Computed values

Formula & Symmetry & Method & Result \\
\hline
ZrAgZnC$_{2}$ & No. 119 & PET-OMAD-S (machine-learned potential) & volume 18 Å³ per atom \\
ordered Si$_{0.25}$Ge$_{0.75}$ & No. 115 & DFT-r2SCAN & density 4.607 g/cm³; mean distance to the nearest neighbour 2.424 Å; mean distance from Si to its 4 nearest neighbours 2.415 Å; mean distance from Ge to its 4 nearest neighbours 2.439 Å \\